formula; space group; case; method; calculated smallest direct gap [eV]
monoclinic ZrPtSe4; P2/m, No. 10; +2.25% shear strain between [001] and [010]; r²SCAN+rVV10; 0.784
orthorhombic zinc monoantimonide; Pbca, No. 61; +2% uniaxial strain along [100]; HSE06; 0.925